LDA predicts that rhombohedral Sc3InAlN5 (#160) has a volume per atom of 11 Å3/atom.

LDA gives monoclinic Hf2CN (#5) ((001)-plane biaxial strain: +1.5%) a density of states within about 0.4 eV of the Fermi energy of 0.240 states/eV per atom.

GGA-PBE gives tetragonal TiVO4 (#119) a magnetization M of 0.2 μB per atom.

GGA-PBEsol predicts that monoclinic ordered W0.75Mo0.25O3 (#8) (at 2.5 GPa) has a calculated minimum direct energy gap of 1.052 eV.